Calculated properties

Calculations on w-BN ([11-20] axis strained uniaxially by -3%) with HSE06@PBE yield a calculated energy band gap of 6.29 eV. Experimentally, unstrained BN (h-BN, P63/mmc) has a band gap of 5.97 eV (approximate).

With AM05, we obtain for AlIn2Cu3O6 (space group C2/m, monoclinic) (at 3 GPa) a calculated E_g (direct) of 1.256 eV.

Calculations on Mo3WN4 (space group P2/m, monoclinic) with DFT-PBEsol yield a DOS within ~0.2 eV of E_F of 0.446 states/eV per atom, an isotropic shear modulus μ (Hill approximation) of 251.4 GPa, an E_VRH of 620.7 GPa, a Poisson's ratio (Voigt–Reuss–Hill average) of 0.234, a polycrystalline longitudinal elastic wave velocity v_l of 8.061 km s⁻¹ and a v_t (polycrystal) of 4.747 km s⁻¹.

With DFT-r2SCAN, we obtain for HgSnSTe (space group Pmm2, orthorhombic) a DOS within ~0.2 eV of E_F of 0.158 states/eV per atom and a mean Fermi velocity ⟨v_F⟩ of 5.896 10⁵ m/s.

Calculations on WTaO4 (space group P-421m) (on the lattice of WIrO4) with DFT-PBEsol yield a DOS within ~0.4 eV of E_F of 0.365 states/eV per atom.

With DFT-PBEsol, we obtain for a sheet of SnSSe (under an in-plane biaxial strain of -0.8%) (remark: doubtful) an ionization potential of 6.21 eV.

With PET-MAD-S 1.6 (machine-learned potential), we obtain for MgZn (space group Pm-3m) (at 2.5 GPa) a V/N of 16.5 A^3/atom.

Calculations on Hf4SSe7 (space group P3m1, trigonal) (biaxially strained by -1% in the (0001) plane) with DFT-r2SCAN yield a calculated energy band gap of 0.56 eV.

With DFT-PBE, we obtain for Al5P3As2 (space group R3m, rhombohedral) a calculated E_g (direct) of 2.120 eV.

With DFT (LDA), we obtain for NiCo3Si8 (space group Pm-3m, cubic) a V/N of 12.4 A^3/atom.

Calculations on Mn2AsCl (space group P4mm, tetragonal) with DFT-PBE yield a largest atomic spin magnetic moment of 4.041 Bohr magnetons.

Calculations on Mg5S3Se2 (space group R3m, rhombohedral) with DFT-PBEsol yield a CBM effective mass of 0.23 m₀.